DFT results

PBEsol + Boltzmann transport predicts that N/bcc-Mo(110) (8.0 atoms nm⁻², randomly deposited, then annealed) (mean of 2 samples, 112 Å² surface cell) (remark: the same calculation in r2SCAN missed its lab check) has a diffuse scattering fraction 1 - p (0 for specular scattering) of 0.740, an excess resistivity × film thickness per surface, thick-film limit, mean over current directions of 7.59 μΩ cm nm, a Δρ·d per surface, thick-film limit, I ∥ [001] of 8.72 μΩ cm nm and a Δρ·d per surface, thick-film limit, I ∥ [1-10] of 6.43 μΩ cm nm.
PBEsol + Boltzmann transport gives clean, flat face-centered cubic Ir(111) surface (102 Å² surface cell) (remark: the same calculation in r2SCAN missed its lab check) a diffuse scattering fraction 1 - p (0 for specular scattering) of 0.536, a thickness-normalized surface resistivity contribution, Δρ·t per surface, thick film of 3.15 μΩ cm nm, a diffuse fraction (1 − p) for the unrelaxed atomic positions, 0 for mirror-like reflection of 0.533 and a slope of film resistivity versus inverse thickness per surface, thick-film limit, if surface scattering were fully diffuse of 5.88 μΩ cm nm.